According to r2SCAN, C_Al in aluminum nitride (relaxed off-site C configuration, -1 charge state) has a shortest C–N distance among the neighbors of C and of its initial site of 1.58 Å, a k_stretch(C–N) for the N closest to C among those adjacent to it or to its initial site of 3.8 eV/Å², a C–N distance for the 2nd to 3rd nearest N atoms among the neighbors of C and of its initial site of 1.60 Å, a C–N bond-stretching force constant k (2nd–3rd closest N among the neighbours of C and of its original site) of 3.7 eV/Å², a distance r(C–Al) to the 2 nearest Al atoms adjacent to C or to its site before relaxation of 2.22 Å and a k_stretch(C–Al) for the 2 nearest Al neighbouring C or its starting site of 3.5 eV/Å².